## Al3InPAsSb2 (Amm2)
r2SCAN+rVV10 results
directionally averaged hole effective mass (harmonic mean): 0.214 m₀

## CuSO₄ (P2₁/m), nanosheet, 1 monolayer
HISS results
remark: not the ground state; doubtful
directionally averaged hole effective mass (harmonic mean): 2.285 m₀

## PdSeO₃ (C2/m), nanosheet, 1 monolayer
r2SCAN+rVV10 results
directionally averaged hole effective mass (harmonic mean): 1.083 m₀

## Na3Ba3PBi2 (P-62m)
r2SCAN-L results
directionally averaged hole effective mass (harmonic mean): 0.269 m₀

## MoOICl3 (P1)
rev-vdW-DF2 results
remark: doubtful
directionally averaged hole effective mass (harmonic mean): 1.972 m₀

## HfS₂ (R3̄m)
optB88-vdW results
directionally averaged hole effective mass (harmonic mean): 0.734 m₀

## IrCs₃H₆ (Fm3̄m)
DFT-LDA results
remark: doubtful
directionally averaged hole effective mass (harmonic mean): 8.419 m₀

## SnSSe (C2/c)
r2SCAN+D3(BJ) results
directionally averaged hole effective mass (harmonic mean): 0.788 m₀

## CoS₂O₆F₂ (P3̄), nanosheet, 1 monolayer
HISS results
directionally averaged hole effective mass (harmonic mean): 3.260 m₀
largest on-site spin moment: 2.749 μ_B

## ScAlNa₂Te₄ (P2/m)
DFT (r2SCAN) results
remark: doubtful: the gap is so narrow that the bands may be inverted
directionally averaged hole effective mass (harmonic mean): 0.303 m₀

## CdNa₂SiSe₂S₂ (C2)
DFT-LDA results
directionally averaged hole effective mass (harmonic mean): 0.721 m₀
ΔH_mix relative to Na₂CdSiSe₄ (I4̄2m) and Na₂CdSiS₄ (I4̄2m): 3.153 meV per atom

## Bi₃Ca₃As₂PSe₂S (P1)
AM05 results
directionally averaged hole effective mass (harmonic mean): 0.402 m₀

## AuN₂Te (P1̄)
r2SCAN+D3(BJ) results
remark: doubtful
directionally averaged hole effective mass (harmonic mean): 1.885 m₀

## Ir4Bi4Te3S (R3)
DFT (r2SCAN) results
remark: doubtful: the gap is so narrow that the bands may be inverted
directionally averaged hole effective mass (harmonic mean): 0.265 m₀

## Hf3TiS5Se3 (Cm), sheet, 1 layer
r2SCAN+D3(BJ) results
directionally averaged hole effective mass (harmonic mean): 0.318 m₀

## AlGa3S6 (Cm)
vdW-DF2 results
directionally averaged hole effective mass (harmonic mean): 0.707 m₀
ΔH_mix relative to Ga₂S₃ (I41md) and Al₂S₃ (I41md): 1.509 meV per atom

## Ga₆As₅Sb (Cm)
DFT (r2SCAN) results
directionally averaged hole effective mass (harmonic mean): 0.114 m₀

## chalcopyrite BeGeN₂
OFR2 results
directionally averaged hole effective mass (harmonic mean): 0.544 m₀

## AgYS₂ (C2/m)
DFT (r2SCAN) results
directionally averaged hole effective mass (harmonic mean): 0.479 m₀

## ordered Zn₀.₅Cd₀.₂₅Hg₀.₂₅Te₀.₅Se₀.₅ (C2)
DFT (PBEsol) results
directionally averaged hole effective mass (harmonic mean): 0.096 m₀
ΔH_mix relative to Zn₂CdHgSe₄ (I4̄2m) and Zn₂CdHgTe₄ (I4̄2m): 7.740 meV per atom

## PbLi₂K₂O₄ (C2/m)
DFT (PBEsol) results
remark: doubtful
directionally averaged hole effective mass (harmonic mean): 2.824 m₀

## SiBiTe3 (R-3)
DFT-LDA results
directionally averaged hole effective mass (harmonic mean): 0.672 m₀

## MoWTa₂O₁₁ (R3m)
TPSS results
remark: doubtful
directionally averaged hole effective mass (harmonic mean): 2.237 m₀

## SnCdK₂S₄ (I4̄2m)
r2SCAN+D3(BJ) results
directionally averaged hole effective mass (harmonic mean): 1.124 m₀

## TlLi₂AsI₆ (R3̄)
MS0 results
directionally averaged hole effective mass (harmonic mean): 0.574 m₀

## SnCaSr (F4̄3m)
TASK results
remark: doubtful
directionally averaged hole effective mass (harmonic mean): 1.415 m₀

## TlCdAsBr6 (P312)
DFT (PBEsol) results
directionally averaged hole effective mass (harmonic mean): 1.574 m₀
VRH shear modulus G: 6.32 GPa
Young's modulus (Voigt–Reuss–Hill average): 16.91 GPa
stiffness matrix element C11: 33.55 GPa
stiffness matrix element C12: 18.23 GPa

## BaSr3Sn2O8 (Amm2)
PBEsol+D3 results
remark: doubtful
directionally averaged hole effective mass (harmonic mean): 1.388 m₀

## Ag2AuVSe4 (P-42m)
DFT (r2SCAN) results
directionally averaged hole effective mass (harmonic mean): 0.537 m₀

## Sr₄Zn₂As₂BiSb (Cm)
DFT (r2SCAN) results
directionally averaged hole effective mass (harmonic mean): 0.181 m₀
ΔH_mix relative to Sr₂ZnAsBi (Cmc21) and Sr₂ZnAsSb (Cmc21): 0.743 meV per atom

## Al7P4Sb2As (P1)
DFT (PBEsol) results
directionally averaged hole effective mass (harmonic mean): 0.361 m₀
VRH shear modulus G: 38.90 GPa
Young's modulus (Voigt–Reuss–Hill average): 99.15 GPa
Γ-point frequency of the computational cell's topmost phonon branch: 421.4 cm^-1
ΔH_mix relative to Al₇P₄Sb₃ (R3) and Al₇P₄As₃ (R3): 4.529 meV per atom
Poisson's ratio νH in the Hill approximation: 0.274

## Au₃Na₂KP₂ (R3̄m)
AM05 results
directionally averaged hole effective mass (harmonic mean): 0.194 m₀